Simulation summary

Within DFT (PBEsol), TaNbAu8Ag2 [#123] is found to have a V/N of 17 A^3/atom.
Within r2SCAN meta-GGA, germanium(IV) selenide [#60] is found to have an electronic density of states near the Fermi level (within about 0.4 eV) of 0.114 states/eV per atom.
Within HISS, L12 FePd3 is found to have a calculated energy band gap of 0.0 eV. When FePd3 (Pm-3m) is measured, the band gap is 0 eV (a metal, no gap).
Within r2SCAN meta-GGA, PbHfN2 [#129] is found to have a calculated direct band gap of 0.979 eV.